Simulation summary

According to r2SCAN, CaGeO3 wollastonite (space group P-1) has an E_form of -2.52 eV/atom. Experiment gives it a formation enthalpy of -1285.3 kJ/mol (triclinic, 298 K).
According to HSE06, G-type Nd2Si2O7 (space group No. 14) (remark: 4f levels left out) has a theoretical smallest valence-to-conduction band separation at the same k-point of 6.94 eV and a theoretical fundamental gap including spin–orbit effects of 6.91 eV.
According to r2SCAN, AlNiPrCaO6 (space group No. 146) has a density of 5.80 g/cm^3 and a decomposition energy (negative if stable) of 42 meV/atom.
At the r2SCAN level, ScGeTaN4 (space group No. 76) shows a net magnetization of 0.00 Bohr magnetons per atom.
According to HSE06, NaSiP3 (space group No. 113) has an E_form of -0.27 eV/atom.
At the PBEsol level, OsGe2 (space group No. 123) shows a net magnetization of 0.00 Bohr magnetons per atom.
According to r2SCANh, Ti2PoO6 (space group No. 12) has an E_form of -2.58 eV/atom.
At the phonons alone in r2SCAN, at 300 K level, Ti4SiN3 (space group No. 166) shows a mean free path of conduction electrons at room temperature with the r2SCAN meta-GGA of 4.0 nm.
At the r2SCAN level, Be2VTi5B10 (space group No. 38) shows a net magnetization of 0.00 Bohr magnetons per atom.
At the r2SCAN level, the (10-11) PdMg2 surface (space group No. 180) shows an E_surf of 0.92 J/m2.
According to r2SCAN+rVV10, PbCa3Se4 (space group No. 221) has a density of 4.99 g/cm^3, a decomposition energy (negative if stable) of 13 meV/atom and an energy of cohesion of 4.48 eV/atom.
According to r2SCAN, Nb4BaO6 (space group No. 123) has a bulk modulus of 203 GPa.